First-principles data

F-bearing amorphous HfO2, rearranged, recoil ejection of HfF4 from the surface, kick along the outward normal to the group HfF4 as a whole with ligands that it shared with its neighbours, which has 2 Hf-O and 3 F-Hf bonds to the surface and whose Hf lies 1.90 Å below the highest atom, 1.19 nm² cell at 0 K
functional: r2SCAN meta-GGA
remark: a learned potential made the glass
mean Bader charge of the O bonded to it (before the kick): -1.27 e